Computed values

Ba₂S₂Se₂Sn (space group No. 11) by r²SCAN+rVV10 -> effective mass of holes in the b direction 0.30 m_0, hole effective mass at 8° from the normal to the bc plane 2.1 m_0, hole effective mass mh* at 8° from [001] 2.5 m_0
Co₂Ga₉ (space group No. 14) by r²SCAN -> formation energy per atom -0.1 eV per atom
O₁₂Pu₇ (space group No. 148) by r²SCAN+U -> magnetisation μ0M 1.29 T, spin polarisation P(EF) 100 %
Ca₆K₂O₁₅Si₄ (space group No. 13) by r²SCAN -> calculated band-gap energy 5.7 eV
Co₁₄GeNi (space group No. 38) by r²SCAN -> calculated band-gap energy 0.0 eV
ScZr₃ (space group No. 194) by r²SCAN -> ε″ (interband, 0.5 eV) 61, ε″ (interband, 0.75 eV) 47, ε″ (interband, 1 eV) 45, ε″ (interband, 1.25 eV) 37, ε″ (interband, 1.5 eV) 29, ε″ (interband, 2 eV) 29
Rb2Cu2CdCl6 (space group C2/m) by r²SCAN+rVV10 shifted to the HSE06 gap -> refractive index extrapolated to infinite wavelength 1.81, ε∞ 3.26, n(589 nm) 1.86, double refraction at long wavelengths 0.056, birefringence (λ = 589 nm) 0.068, direct absorption onset at α = 1 μm⁻¹ 2.90 eV
K₂MgS₄Sn (space group No. 82) by r²SCAN+rVV10 -> principal EFG component Vzz at the Mg site 2.07 ×10²¹ V/m², magnesium electric field gradient (EFG) asymmetry parameter 0.00, absolute value of the nuclear quadrupole coupling constant of magnesium 9.95 MHz, Mg NQR frequency ν_NQR (highest line) 2.98 MHz, principal EFG component Vzz at the Sn site 5.93 ×10²¹ V/m², tin electric field gradient (EFG) asymmetry parameter 0.00
CaHfNi10 (space group Pmmm) by r²SCAN -> electron occupation of the 5d subshell per hafnium atom 3.0, mean energy of the filled hafnium 5d states measured from the Fermi level -3.05 eV, electron occupation of the 3d subshell per nickel atom 8.9, mean energy of the filled nickel 3d states measured from the Fermi level -2.04 eV
FeH₂O₆P₂Rb (space group No. 186) by r²SCAN+U -> asymptotic Curie temperature -54 K
Br₁₂Cs₄InSb (space group No. 123) by r²SCAN+rVV10 shifted to the HSE06 gap -> n(E ⊥ c) at 589 nm 1.68, c-axis refractive index at 589 nm 1.67
YbAg (space group Pm-3m) by r²SCAN -> electron occupation of the 5d subshell per ytterbium atom 1.9, mean energy of the filled ytterbium 5d states measured from the Fermi level -2.29 eV, electron occupation of the 4f subshell per ytterbium atom 13.7, mean energy of the filled ytterbium 4f states measured from the Fermi level -0.35 eV, electron occupation of the 4d subshell per silver atom 9.7, mean energy of the filled silver 4d states measured from the Fermi level -5.22 eV
Mg₃SrZn₂ (space group No. 12) by r²SCAN -> L* value 87, colour parameter a* 1, CIELAB b* 1, metric chroma C*ab 1
Ru₅TaZr₄ (space group No. 123) by r²SCAN -> volume-normalised absorption cross-section of a small spherical particle in water over 400–700 nm 9.6 μm²/μm³, volume-normalised absorption cross-section of a small spherical particle in water over 700–1350 nm 5.1 μm²/μm³
Br₂CdCu₂I₂ (space group No. 3) by HSE06 -> calculated min. direct gap 2.35 eV, calculated Eg (with SOC) 2.21 eV, calculated spin-orbit-corrected direct band-gap energy 2.21 eV
MgMn₂Pd₉ (space group No. 123) by r²SCAN -> principal EFG component Vzz at the Mg site 0.06 ×10²¹ V/m², magnesium electric field gradient (EFG) asymmetry parameter 0.00, absolute value of the nuclear quadrupole coupling constant of magnesium 0.300 MHz, Mg NQR frequency ν_NQR (highest line) 0.090 MHz, principal EFG component Vzz at the Mn site -0.12 ×10²¹ V/m², manganese electric field gradient (EFG) asymmetry parameter 0.00